Relaxed structures from a DFT study of these cases:
- C on Ga's site with added H near the interface of Al2O3 on GaN(0001)
- C on Ga's site near the interface of Al2O3 on GaN(0001)

They can include metastable forms and reference structures, such as a clean host or a free molecule. Learned potentials proposed many of the starting structures, and made any amorphous part.

A periodic cell (Al52CGa74H5N75O79, charge +2), relaxed in r2SCAN:
286
Lattice="11.4785 0 0 -0.4415 11.47 0 -0.3313 -0.3754 23.6772" pbc="T T T"
N 7.86 5.502 0.045
N 0.794 10.094 0.044
N 8.739 2.466 0.112
N 2.526 4.011 0.086
N 10.951 4.793 0.13
N 6.539 0.18 0.229
N 0.335 1.697 0.19
N 4.75 6.267 0.168
N 6.962 8.558 0.154
N 3.905 9.37 0.189
N 1.684 7.068 0.255
N 10.045 7.837 0.299
N 9.153 10.894 0.292
Ga 5.16 1.491 0.665
Ga 2.159 2.2 0.692
Ga 7.354 3.744 0.668
Ga 4.313 4.474 0.747
Ga 2.547 10.633 0.735
Ga 8.297 0.743 0.841
Ga 10.472 3.017 0.762
Ga 1.224 5.248 0.792
Ga 9.573 6.01 0.799
Ga 6.554 6.755 0.765
Ga 3.485 7.577 0.805
Ga 0.342 8.364 0.828
Ga 5.67 9.837 0.814
Ga 10.966 11.347 0.786
Ga 8.682 9.089 0.879
N 5.189 1.458 2.664
N 2.113 2.216 2.671
N 10.501 2.989 2.722
N 7.398 3.744 2.679
N 4.31 4.502 2.717
N 1.229 5.272 2.741
N 6.534 6.799 2.734
N 3.445 7.573 2.749
N 2.546 10.637 2.709
N 10.954 11.394 2.738
N 8.285 0.712 2.776
N 9.614 6.028 2.759
N 0.358 8.344 2.776
N 8.723 9.105 2.81
N 5.652 9.871 2.759
Ga 3.436 0.956 3.321
Ga 0.355 1.72 3.339
Ga 5.644 3.23 3.323
Ga 2.553 3.989 3.347
Ga 7.841 5.512 3.35
Ga 4.769 6.283 3.346
Ga 3.876 9.367 3.347
Ga 6.507 0.201 3.354
Ga 8.727 2.503 3.36
Ga 10.945 4.763 3.373
Ga 1.686 7.048 3.364
Ga 10.056 7.816 3.368
Ga 6.953 8.581 3.388
Ga 0.799 10.134 3.375
Ga 9.175 10.905 3.367
N 6.516 0.2 5.317
N 3.429 0.964 5.293
N 0.348 1.726 5.311
N 8.743 2.495 5.332
N 5.649 3.244 5.298
N 2.545 3.998 5.319
N 10.948 4.77 5.345
N 7.856 5.537 5.318
N 4.772 6.303 5.312
N 1.685 7.043 5.322
N 10.061 7.831 5.344
N 6.964 8.604 5.344
N 3.875 9.367 5.313
N 0.789 10.139 5.342
N 9.175 10.912 5.329
Ga 11.373 -0.043 5.933
Ga 8.281 0.71 5.944
Ga 5.189 1.471 5.933
Ga 7.408 3.761 5.944
Ga 4.319 4.516 5.915
Ga 9.614 6.036 5.936
Ga 6.537 6.812 5.941
Ga 3.448 7.576 5.93
Ga 0.372 8.326 5.887
Ga 8.733 9.131 5.924
Ga 5.637 9.888 5.941
Ga 2.573 10.656 5.915
Ga 2.108 2.221 5.958
Ga 10.508 2.988 5.97
Ga 1.234 5.269 5.972
N -0.097 -0.051 7.922
N 8.284 0.704 7.912
N 5.17 1.474 7.892
N 2.095 2.216 7.936
N 7.421 3.78 7.91
N 4.314 4.531 7.87
N 9.627 6.067 7.937
N 6.561 6.837 7.902
N 3.442 7.582 7.893
N 0.393 8.329 7.863
N 8.758 9.146 7.907
N 5.633 9.898 7.904
N 2.563 10.654 7.896
N 10.52 2.989 7.953
N 1.224 5.274 7.962
Ga 0.801 10.136 8.327
Ga 10.088 7.861 8.357
Ga 6.501 0.225 8.536
Ga 8.733 2.486 8.53
Ga 5.636 3.258 8.489
Ga 2.58 3.992 8.545
Ga 4.788 6.309 8.483
Ga 1.702 7.059 8.542
Ga 6.977 8.638 8.499
Ga 3.871 9.364 8.515
Ga 3.424 0.959 8.571
Ga 0.351 1.707 8.613
Ga 10.921 4.782 8.579
Ga 7.86 5.56 8.561
Ga 9.176 10.933 8.569
N 5.623 3.261 10.418
N 4.833 6.32 10.41
N 10.378 8.224 10.422
N 6.997 8.69 10.444
N 6.455 0.263 10.487
N 3.354 0.894 10.536
N 8.731 2.495 10.474
N 2.614 3.96 10.515
N 7.867 5.574 10.542
N 1.809 6.945 10.532
C -0.181 9.022 10.528
N 3.828 9.364 10.467
N 0.661 9.937 10.475
N 9.179 10.98 10.542
N 0.345 1.664 10.631
N 10.892 4.778 10.578
H 1.155 7.529 11.049
Ga 7.362 3.728 11.051
Ga 4.387 4.565 11.087
Ga 1.256 5.181 11.071
Ga 6.539 6.885 11.102
Ga 3.557 7.57 11.112
Ga 5.612 9.945 11.068
Ga 8.207 0.751 11.182
Ga 5.125 1.531 11.164
Ga 2.134 2.219 11.246
Ga 10.462 2.937 11.162
Ga 8.643 9.286 11.193
Ga 2.616 10.605 11.257
Ga 11.265 -0.01 11.429
Ga 9.513 5.739 11.489
H 8.252 0.622 12.71
O 6.627 7.401 12.848
O 4.782 1.94 12.924
O 7.31 3.382 12.866
O 4.777 4.776 12.92
O 1.09 5.015 12.878
O 3.911 7.5 12.9
O 9.108 8.892 12.89
O 5.316 9.996 12.874
O 1.816 2.44 13.069
O 10.362 3.021 13.076
O -0.218 10.735 13.05
O 2.545 10.816 13.081
O 9.021 6.064 13.203
O 0.199 7.796 13.411
Al 8.166 7.659 13.739
Al 5.594 3.298 13.761
Al 5.314 8.38 13.841
Al 8.684 2.896 13.926
Al 0.48 3.594 13.854
Al 4.041 6.059 13.944
Al 0.841 6.355 14.034
Al 4.151 10.89 13.972
Al 10.663 9.129 14.075
Al 1.135 11.183 14.332
Al 2.833 2.405 14.557
O 8.657 1.297 14.728
O 2.464 6.139 14.794
O -0.295 5.15 14.868
O 6.966 8.627 14.871
O 5.537 0.469 15.011
O 4.137 3.577 15.003
Al 9.332 5.705 15.024
O 4.252 9.415 14.984
O 0.388 0.824 15.139
O 5.109 6.863 15.06
O 9.542 7.587 15.133
O 3.051 0.722 15.183
O 6.678 2.948 15.206
O 8.965 3.985 15.228
O 9.46 10.211 15.174
O 0.723 9.709 15.266
Al 10.134 0.472 15.383
O 1.374 3.136 15.396
Al 7.038 1.144 15.597
O 7.509 5.911 15.699
Al 7.988 9.625 15.957
Al 6.503 7.314 16.162
Al 7.441 4.188 16.329
Al 4.517 0.832 16.517
Al 2.427 6.482 16.533
O 7.29 11.093 16.561
Al 0.608 1.958 16.655
Al 4.331 3.95 16.744
Al -0.149 5.035 16.673
Al 4.061 9.15 16.679
O 2.573 8.214 16.842
O 10.315 1.402 16.86
O 0.745 6.478 16.883
Al 0.976 9.12 16.899
O 9.733 5.805 16.971
Al 9.597 7.593 17.071
O 7.95 8.271 17.116
O 6.162 1.427 17.206
O 3.808 2.347 17.277
O 5.91 4.489 17.383
O 3.226 5.199 17.435
O 5.31 8.039 17.362
O 10.76 8.89 17.43
O -0.034 3.519 17.53
O 3.973 10.75 17.464
O 8.499 3.803 17.799
Al 9.569 2.447 18.045
Al 7.16 0.36 18.09
O 1.512 1.37 18.108
O 1.551 9.85 18.485
Al 9.052 5.339 18.72
O 8.493 1.186 18.782
Al 3.293 2.31 18.973
O 9.687 7.203 19.002
Al 5.064 7.671 19.083
Al 10.276 9.315 19.118
Al 1.532 -0.026 19.217
Al 5.881 4.628 19.216
O 5.906 10.784 19.249
O -0.63 11.021 19.317
Al 0.304 3.458 19.416
O 2.124 3.663 19.357
Al 2.92 5.31 19.389
O 4.641 6.004 19.435
O 3.739 8.811 19.433
O 8.682 10.117 19.358
Al 4.092 10.65 19.373
O 10.566 2.184 19.526
O 10.708 4.952 19.455
O 1.667 6.636 19.457
O 3.391 0.599 19.608
Al 9.86 0.495 19.697
O 4.795 3.261 19.673
O 7.524 5.205 19.714
Al 1.935 8.44 19.658
Al -0.2 6.662 19.824
O 6.497 8.086 19.944
Al 7.113 9.678 19.868
O 0.103 8.496 20.08
O 1.577 -0.281 21.147
O 0.53 3.621 21.328
O 3.035 5.133 21.309
O 3.978 10.622 21.332
O 9.32 0.626 21.427
O 6.724 2.078 21.351
O 5.8 4.764 21.533
O 2.03 8.646 21.479
O 3.401 2.284 21.563
Al 5.232 2.933 21.556
O 8.957 3.858 21.584
O 10.779 6.317 21.564
O 7.238 9.755 21.64
Al 3.163 0.457 21.678
Al 7.597 5.13 21.651
O 8.019 6.918 21.734
O 4.825 7.641 21.747
O 10.026 9.264 21.752
Al 0.47 9.593 21.769
Al 8.342 2.132 21.895
Al 2.231 3.64 21.873
Al 10.601 4.52 21.923
Al 6.628 8.067 21.888
Al 4.474 5.893 21.978
Al 3.66 9.002 22.008
Al 9.626 7.527 22.146
Al 8.759 10.475 22.148
H -0.019 1.303 22.846
H 6.242 -0.222 22.884
H 1.347 6.722 22.911
N 3.093 0.516 23.657
N 5.26 2.87 23.656

A periodic cell (Al52CGa74H5N75O79, charge +2), relaxed in r2SCAN:
286
Lattice="11.4785 0 0 -0.4415 11.47 0 -0.3313 -0.3754 23.6772" pbc="T T T"
N 7.86 5.501 0.044
N 0.798 10.099 0.043
N 8.74 2.463 0.116
N 2.527 4.009 0.098
N 10.955 4.792 0.137
N 6.541 0.18 0.241
N 0.339 1.698 0.198
N 4.754 6.268 0.164
N 6.964 8.56 0.156
N 3.909 9.373 0.193
N 1.688 7.068 0.257
N 10.048 7.837 0.292
N 9.155 10.896 0.288
Ga 5.163 1.493 0.679
Ga 2.162 2.198 0.708
Ga 7.355 3.743 0.677
Ga 2.55 10.635 0.744
Ga 10.473 3.014 0.771
Ga 4.318 4.475 0.753
Ga 1.226 5.249 0.803
Ga 9.574 6.01 0.799
Ga 6.557 6.756 0.771
Ga 3.49 7.579 0.81
Ga 0.345 8.366 0.825
Ga 5.673 9.836 0.827
Ga 10.966 11.348 0.792
Ga 8.301 0.74 0.852
Ga 8.685 9.09 0.879
N 5.189 1.456 2.679
N 2.115 2.213 2.685
N 10.501 2.983 2.73
N 7.397 3.741 2.689
N 4.311 4.503 2.725
N 6.533 6.799 2.741
N 2.549 10.637 2.715
N 10.952 11.392 2.742
N 8.287 0.706 2.786
N 1.229 5.271 2.751
N 9.61 6.024 2.756
N 3.446 7.576 2.757
N 0.357 8.343 2.771
N 8.721 9.105 2.809
N 5.652 9.869 2.772
Ga 3.437 0.952 3.343
Ga 5.643 3.229 3.339
Ga 6.508 0.2 3.37
Ga 0.355 1.714 3.354
Ga 8.725 2.498 3.373
Ga 2.554 3.987 3.357
Ga 10.94 4.761 3.377
Ga 7.839 5.51 3.361
Ga 4.767 6.284 3.356
Ga 1.683 7.052 3.368
Ga 10.052 7.813 3.363
Ga 6.956 8.58 3.402
Ga 3.875 9.371 3.364
Ga 0.8 10.135 3.376
Ga 9.177 10.899 3.387
N 6.516 0.199 5.332
N 3.428 0.957 5.318
N 0.35 1.714 5.326
N 8.737 2.486 5.343
N 5.643 3.241 5.315
N 2.545 3.998 5.331
N 10.939 4.763 5.347
N 7.848 5.532 5.33
N 4.763 6.304 5.325
N 1.676 7.049 5.328
N 10.052 7.819 5.325
N 3.873 9.374 5.335
N 0.791 10.136 5.33
N 6.965 8.602 5.361
N 9.18 10.899 5.351
Ga 4.317 4.516 5.934
Ga 3.441 7.584 5.928
Ga 0.346 8.339 5.878
Ga 11.387 -0.062 5.961
Ga 8.282 0.699 5.964
Ga 5.189 1.466 5.958
Ga 2.107 2.22 5.976
Ga 10.505 2.977 5.974
Ga 7.405 3.754 5.962
Ga 1.223 5.268 5.957
Ga 9.61 6.037 5.95
Ga 6.53 6.81 5.955
Ga 8.744 9.109 5.951
Ga 5.642 9.89 5.963
Ga 2.552 10.652 5.953
N 0.352 8.336 7.825
N -0.075 -0.082 7.941
N 8.282 0.685 7.934
N 5.17 1.47 7.923
N 10.518 2.967 7.949
N 7.414 3.766 7.929
N 4.311 4.539 7.896
N 9.616 6.051 7.935
N 6.535 6.834 7.918
N 3.419 7.6 7.911
N 8.777 9.106 7.931
N 5.644 9.902 7.931
N 2.534 10.651 7.935
N 2.098 2.233 7.955
N 1.205 5.285 7.959
Ga 1.65 7.085 8.432
Ga 8.735 2.469 8.544
Ga 5.631 3.255 8.521
Ga 4.762 6.326 8.496
Ga 10.105 7.824 8.473
Ga 6.991 8.631 8.521
Ga 3.877 9.391 8.525
Ga 0.783 10.082 8.477
Ga 6.502 0.229 8.588
Ga 3.417 0.961 8.593
Ga 0.35 1.683 8.616
Ga 2.564 4.019 8.552
Ga 10.901 4.757 8.578
Ga 7.847 5.557 8.564
Ga 9.189 10.905 8.564
N 4.711 6.4 10.444
N 8.739 2.468 10.486
N 5.616 3.287 10.463
N 2.55 4.093 10.522
N 7.862 5.604 10.537
N 10.516 7.895 10.532
N 7.072 8.673 10.461
N 3.874 9.401 10.48
N 0.727 9.66 10.535
N 9.222 10.909 10.512
N 6.455 0.278 10.564
N 3.342 0.92 10.566
N 0.351 1.585 10.612
N 10.871 4.737 10.56
N 1.412 7.309 10.561
C 0.373 8.301 10.643
Ga 7.409 3.756 11.047
Ga 3.385 7.659 11.026
Ga 4.357 4.605 11.082
Ga 1.143 5.326 11.061
Ga 6.511 6.897 11.089
Ga 8.871 9.142 11.097
Ga 5.679 9.924 11.092
Ga 8.272 0.694 11.192
Ga 5.089 1.561 11.232
Ga 2.087 2.268 11.189
Ga 10.484 2.9 11.153
Ga 2.53 10.566 11.212
Ga 9.619 6.009 11.341
Ga -0.528 11.22 11.298
H 8.354 0.589 12.72
O 7.347 3.349 12.865
O 4.887 4.871 12.867
O 1.11 5.088 12.878
O 6.593 7.38 12.852
O 3.673 7.467 12.938
O 9.146 8.902 12.884
O 5.32 9.893 12.893
O 4.643 2.131 13.012
O 1.836 2.503 13.01
O -0.169 10.722 13.041
O 10.419 3.01 13.069
O 9.058 6.101 13.132
O 2.582 10.79 13.07
H 2.973 7.937 13.429
O 0.284 7.857 13.522
Al 5.689 3.404 13.718
Al 8.191 7.66 13.697
Al 0.53 3.599 13.831
Al 8.772 2.885 13.873
Al 5.383 8.326 13.894
Al 10.689 9.194 14.041
Al 4.165 10.797 13.963
Al 0.809 6.356 14.091
Al 4.036 5.766 14.166
Al 1.602 -0.225 14.3
Al 2.971 2.471 14.407
O 8.657 1.324 14.735
O 5.552 0.424 14.948
O -0.31 5.134 14.873
O 2.431 6.189 14.865
O 6.981 8.608 14.873
O 4.108 3.942 14.966
Al 9.306 5.702 14.968
O 5.107 6.84 15.038
O 4.214 9.33 14.979
O 3.082 0.804 15.14
O 0.389 0.893 15.06
O 9.528 7.569 15.133
O 6.577 2.965 15.236
O 8.933 3.979 15.187
O 9.486 10.222 15.159
O 1.474 3.16 15.344
O 0.78 9.819 15.302
Al 10.154 0.488 15.357
Al 7.03 1.14 15.564
O 7.488 5.892 15.661
Al 8.022 9.611 15.946
Al 6.525 7.297 16.176
Al 7.438 4.181 16.323
Al 4.515 0.833 16.464
O 7.3 11.076 16.527
Al 0.668 1.98 16.59
Al 2.354 6.496 16.613
Al -0.203 5.022 16.678
Al 4.038 9.128 16.697
O 10.367 1.375 16.848
Al 4.35 4.029 16.761
O 0.68 6.455 16.943
O 2.53 8.225 16.88
Al 0.976 9.209 16.916
O 9.684 5.787 16.96
Al 9.616 7.58 17.06
O 7.959 8.259 17.113
O 6.157 1.391 17.17
O 3.844 2.398 17.191
O 5.928 4.537 17.407
O 5.302 8.016 17.353
O 10.763 8.907 17.417
O 3.96 10.753 17.425
O -0.023 3.498 17.493
O 3.229 5.24 17.472
O 8.507 3.774 17.78
Al 9.598 2.427 18.011
Al 7.175 0.341 18.056
O 1.568 1.381 18.064
O 1.564 9.885 18.505
O 8.508 1.173 18.745
Al 9.05 5.325 18.707
Al 3.278 2.313 18.889
O 9.701 7.206 18.984
Al 5.068 7.673 19.087
Al 10.282 9.318 19.11
Al 1.54 0.004 19.22
Al 5.885 4.635 19.246
O 5.908 10.779 19.222
O 2.124 3.662 19.333
O -0.621 11.031 19.307
Al 0.309 3.463 19.403
O 10.721 4.952 19.413
Al 2.928 5.307 19.412
O 3.746 8.823 19.408
O 8.688 10.118 19.357
Al 4.091 10.665 19.356
O 10.58 2.181 19.507
O 4.646 6.013 19.468
O 1.684 6.643 19.465
O 3.406 0.625 19.587
O 4.777 3.266 19.648
Al 9.863 0.497 19.688
O 7.54 5.196 19.716
Al 1.942 8.451 19.656
Al -0.191 6.661 19.802
O 6.504 8.09 19.94
Al 7.116 9.684 19.865
O 0.111 8.499 20.068
O 1.584 -0.258 21.144
O 6.725 2.086 21.343
O 0.537 3.627 21.319
O 3.037 5.124 21.317
O 3.978 10.631 21.32
O 9.319 0.631 21.417
O 5.804 4.759 21.517
O 10.776 6.309 21.544
O 2.037 8.665 21.473
O 3.411 2.288 21.585
Al 5.226 2.928 21.551
O 8.967 3.855 21.587
O 7.24 9.761 21.637
Al 3.171 0.469 21.686
Al 7.606 5.129 21.656
O 8.021 6.921 21.733
O 4.827 7.65 21.745
O 10.033 9.268 21.746
Al 0.476 9.608 21.767
Al 8.342 2.133 21.899
Al 2.234 3.633 21.888
Al 10.609 4.518 21.934
Al 6.632 8.072 21.891
Al 4.479 5.897 21.971
Al 3.665 9.015 22.014
Al 9.633 7.526 22.137
Al 8.763 10.479 22.145
H 6.245 -0.222 22.896
H -0.012 1.305 22.853
H 1.354 6.716 22.913
N 3.097 0.517 23.665
N 5.264 2.871 23.662

A periodic cell (Al52CGa74H5N75O79, charge +3, net moment 1 μB), relaxed in r2SCAN:
286
Lattice="11.4785 0 0 -0.4415 11.47 0 -0.3313 -0.3754 23.6772" pbc="T T T"
N 7.854 5.497 0.039
N 0.791 10.088 0.038
N 8.736 2.46 0.11
N 2.524 4.011 0.071
N 10.946 4.787 0.133
N 6.957 8.554 0.149
N 6.536 0.175 0.225
N 0.332 1.691 0.186
N 4.743 6.264 0.162
N 3.899 9.365 0.185
N 1.678 7.064 0.254
N 10.039 7.833 0.303
N 9.15 10.889 0.293
Ga 5.159 1.486 0.662
Ga 2.155 2.2 0.685
Ga 7.352 3.738 0.669
Ga 4.309 4.469 0.741
Ga 2.543 10.631 0.732
Ga 8.294 0.737 0.842
Ga 10.469 3.008 0.763
Ga 1.221 5.243 0.79
Ga 9.567 6.004 0.801
Ga 6.55 6.75 0.762
Ga 3.479 7.573 0.806
Ga 0.339 8.359 0.829
Ga 5.666 9.832 0.81
Ga 10.964 11.342 0.786
Ga 8.676 9.085 0.882
N 5.188 1.451 2.659
N 2.112 2.21 2.663
N 10.5 2.979 2.721
N 7.396 3.736 2.677
N 4.309 4.495 2.71
N 1.228 5.264 2.737
N 6.533 6.792 2.729
N 3.445 7.566 2.748
N 2.545 10.631 2.704
N 10.954 11.386 2.737
N 8.285 0.704 2.775
N 9.611 6.02 2.757
N 0.356 8.336 2.775
N 8.721 9.097 2.811
N 5.652 9.863 2.754
Ga 6.506 0.193 3.35
Ga 3.435 0.95 3.316
Ga 0.356 1.712 3.337
Ga 5.642 3.223 3.32
Ga 2.553 3.98 3.34
Ga 7.839 5.504 3.348
Ga 4.769 6.274 3.34
Ga 3.876 9.362 3.341
Ga 8.726 2.494 3.359
Ga 10.943 4.754 3.367
Ga 1.684 7.04 3.358
Ga 10.054 7.807 3.365
Ga 6.951 8.572 3.386
Ga 0.799 10.127 3.37
Ga 9.175 10.896 3.366
N 6.518 0.19 5.313
N 3.428 0.955 5.29
N 0.351 1.714 5.312
N 8.743 2.483 5.331
N 5.647 3.235 5.295
N 2.547 3.987 5.311
N 10.945 4.757 5.339
N 7.856 5.525 5.318
N 4.775 6.291 5.307
N 1.687 7.032 5.317
N 10.062 7.816 5.343
N 6.968 8.593 5.344
N 3.879 9.361 5.306
N 0.792 10.126 5.338
N 9.179 10.898 5.329
Ga 11.377 -0.056 5.927
Ga 8.284 0.697 5.937
Ga 5.19 1.46 5.924
Ga 7.407 3.749 5.938
Ga 4.316 4.506 5.912
Ga 9.615 6.022 5.934
Ga 6.539 6.801 5.936
Ga 3.454 7.569 5.91
Ga 0.373 8.315 5.876
Ga 8.738 9.116 5.922
Ga 5.642 9.879 5.934
Ga 2.574 10.647 5.907
Ga 2.109 2.214 5.955
Ga 10.509 2.976 5.966
Ga 1.232 5.254 5.954
N -0.087 -0.072 7.922
N 8.293 0.684 7.908
N 5.173 1.459 7.885
N 2.098 2.212 7.939
N 7.418 3.763 7.906
N 4.307 4.522 7.872
N 1.218 5.256 7.942
N 9.629 6.045 7.942
N 6.564 6.825 7.903
N 3.455 7.578 7.873
N 0.396 8.313 7.857
N 8.771 9.123 7.913
N 5.645 9.886 7.901
N 2.566 10.643 7.893
N 10.522 2.973 7.955
Ga 0.808 10.114 8.325
Ga 10.098 7.835 8.358
Ga 6.509 0.213 8.525
Ga 8.732 2.469 8.517
Ga 5.631 3.244 8.475
Ga 2.569 3.992 8.55
Ga 4.788 6.302 8.47
Ga 1.712 7.039 8.494
Ga 6.987 8.625 8.496
Ga 3.882 9.359 8.499
Ga 3.426 0.95 8.557
Ga 0.354 1.688 8.603
Ga 10.927 4.764 8.579
Ga 7.857 5.542 8.552
Ga 9.186 10.913 8.558
N 5.608 3.246 10.407
N 4.823 6.319 10.406
N 7.017 8.679 10.45
N 6.468 0.256 10.48
N 3.351 0.895 10.527
N 8.726 2.473 10.462
N 2.586 3.985 10.535
N 7.847 5.55 10.542
N 1.879 6.885 10.456
N 10.431 8.139 10.463
N 3.849 9.375 10.455
N 0.694 9.874 10.5
N 9.202 10.945 10.534
N 0.345 1.631 10.626
N 10.891 4.754 10.592
C -0.116 8.928 10.56
Ga 7.349 3.699 11.039
Ga 5.127 1.514 11.15
Ga 10.455 2.904 11.143
Ga 4.38 4.557 11.066
Ga 1.221 5.22 11.141
Ga 6.537 6.88 11.097
Ga 3.554 7.597 11.095
Ga 5.63 9.945 11.066
Ga 8.221 0.727 11.174
Ga 2.123 2.218 11.227
Ga 8.679 9.255 11.184
Ga 2.623 10.605 11.235
Ga 11.284 -0.055 11.415
Ga 9.495 5.713 11.467
H 8.29 0.586 12.701
O 6.636 7.415 12.843
O 4.772 1.885 12.921
O 7.29 3.333 12.852
O 4.826 4.753 12.896
O 1.059 5.036 12.95
O 3.933 7.531 12.882
O 9.16 8.882 12.902
O 5.317 10.027 12.874
O 1.793 2.413 13.053
O 10.335 2.963 13.057
O -0.227 10.69 13.065
O 2.519 10.771 13.073
O 9.045 6.088 13.192
H 1.202 8.311 13.467
O 0.385 7.8 13.584
Al 5.582 3.255 13.749
Al 8.171 7.665 13.73
Al 0.442 3.539 13.824
Al 5.327 8.423 13.836
Al 8.665 2.868 13.904
Al 4.145 6.068 13.883
Al 4.134 10.922 13.963
Al 10.573 9.202 14.173
Al 0.883 6.215 14.332
Al 1.117 11.218 14.325
Al 2.816 2.408 14.541
O 8.615 1.288 14.735
O 2.618 6.088 14.748
O -0.396 5.004 14.832
O 6.988 8.655 14.861
O 5.51 0.475 15.038
O 4.129 3.545 14.988
Al 9.311 5.676 15.008
O 5.152 6.89 15.04
O 4.241 9.431 14.979
O 0.353 0.839 15.129
O 9.614 7.608 15.105
O 3.024 0.719 15.159
O 6.633 2.946 15.215
O 8.891 3.973 15.203
O 9.434 10.249 15.227
O 0.704 9.734 15.264
Al 10.103 0.521 15.398
O 1.362 3.138 15.375
Al 7.004 1.159 15.619
O 7.539 5.941 15.709
Al 7.951 9.66 15.984
Al 6.517 7.335 16.159
Al 7.41 4.191 16.317
O 0.794 6.461 16.365
Al 4.492 0.843 16.534
Al 2.535 6.497 16.468
Al -0.138 5.003 16.625
O 7.252 11.113 16.588
Al 0.606 1.977 16.66
Al 4.316 3.936 16.728
Al 4.067 9.17 16.68
O 10.293 1.475 16.849
O 2.572 8.22 16.833
Al 0.996 9.165 16.901
O 9.791 5.819 16.958
Al 9.603 7.597 17.056
O 7.964 8.278 17.097
O 6.133 1.449 17.23
O 3.777 2.35 17.287
O 5.891 4.504 17.367
O 3.201 5.191 17.419
O 5.312 8.048 17.352
O 10.802 8.849 17.434
O 0.04 3.553 17.543
O 3.957 10.758 17.468
O 8.497 3.83 17.781
Al 7.123 0.379 18.118
O 1.485 1.346 18.087
Al 9.52 2.452 18.068
O 1.553 9.861 18.485
Al 9.045 5.35 18.721
O 8.473 1.189 18.795
Al 3.325 2.325 19.009
O 9.671 7.209 18.99
Al 5.06 7.675 19.081
Al 10.267 9.309 19.119
Al 1.522 -0.018 19.219
Al 5.874 4.639 19.212
O 1.612 6.636 19.33
O 8.67 10.115 19.33
O 5.886 10.782 19.261
O -0.64 11.015 19.304
Al 0.302 3.465 19.419
O 2.13 3.659 19.369
O 10.698 4.962 19.444
Al 2.901 5.318 19.371
O 4.622 6.007 19.407
O 3.724 8.802 19.41
Al 4.073 10.646 19.383
O 10.556 2.192 19.512
O 3.381 0.605 19.606
Al 1.921 8.437 19.643
Al 9.855 0.493 19.697
O 4.811 3.261 19.669
O 7.516 5.21 19.706
Al -0.232 6.666 19.84
O 6.496 8.087 19.933
Al 7.107 9.681 19.869
O 0.095 8.492 20.077
O 1.57 -0.289 21.14
O 6.725 2.076 21.343
O 0.52 3.629 21.319
O 3.007 5.168 21.288
O 3.956 10.611 21.323
O 9.319 0.622 21.422
O 3.397 2.293 21.545
O 5.786 4.77 21.522
O 2.024 8.62 21.461
Al 5.239 2.933 21.567
O 8.951 3.857 21.578
O 10.767 6.316 21.567
O 7.238 9.753 21.636
Al 3.153 0.458 21.68
Al 7.588 5.129 21.655
O 8.013 6.916 21.728
O 4.82 7.641 21.731
O 10.018 9.259 21.743
Al 0.466 9.585 21.77
Al 8.34 2.129 21.898
Al 2.226 3.652 21.858
Al 10.591 4.516 21.935
Al 6.624 8.066 21.887
Al 4.46 5.898 21.976
Al 3.647 8.993 22.009
Al 9.614 7.527 22.156
Al 8.756 10.473 22.153
H -0.025 1.296 22.842
H 6.243 -0.226 22.88
H 1.344 6.718 22.91
N 3.089 0.515 23.649
N 5.258 2.867 23.648
